DFT results

Calculations on CaZrO3 (Cmcm) with r²SCAN yield a CBM effective mass of 0.81 m₀. With PBEsol, we obtain for NaTl2AlF6 (Fm-3m) a CBM effective mass of 0.46 m₀. Calculations on Zr2PtNiGe2 (P-4m2) with PBEsol yield a CBM effective mass of 0.74 m₀. Calculations on Al2CO (I-42d) with PBEsol yield a CBM effective mass of 0.37 m₀. With LDA, we obtain for ordered Al0.25In0.75S2 (Cm) a CBM effective mass of 0.21 m₀. With r²SCAN, we obtain for Li2HgSiSe4 (I-4) a CBM effective mass of 0.29 m₀. Calculations on Al5P2As2Sb (Imm2) with mTASK yield a CBM effective mass of 0.32 m₀. With PBEsol, we obtain for CsRbHOCl (P1) a CBM effective mass of 0.41 m₀. Calculations on Rb4HIBr2 (P2/m) with HSE06 (remark: doubtful) yield a CBM effective mass of 0.99 m₀. With AM05, we obtain for ordered Mg0.5Hg0.5S (Pmc2_1) a CBM effective mass of 0.17 m₀. With r²SCAN, we obtain for RbYLuF7 (Amm2) a CBM effective mass of 0.57 m₀. Calculations on BeZn2SSe2 (Imm2) with PBEsol yield a CBM effective mass of 0.17 m₀. With LDA, we obtain for RbLi2Sb (R-3m) a CBM effective mass of 0.17 m₀. Calculations on Ag2ZnGeS4 (I-42m) with LDA yield a CBM effective mass of 0.10 m₀. Calculations on MgHfIrAl (F-43m) with TM yield a CBM effective mass of 1.28 m₀. Calculations on RbNaO (F-43m) with PBEsol yield a CBM effective mass of 0.33 m₀.